ZrOsAs (P-62m): theory against experiment

### Band gap
| source | value | notes |
|---|---|---|
| GAM | 0.00 eV | calculated |
| rev-vdW-DF2 | 0.00 eV | calculated |
| HSE06 hybrid DFT | 0.00 eV | calculated |
| DFT (PBEsol) | 0.00 eV | calculated |
| r2SCAN meta-GGA | 0.00 eV | calculated |
| r²SCAN+SOC | 0.00 eV | calculated |
| measured | 0 eV | C22 (Fe2P type), a metal, no gap |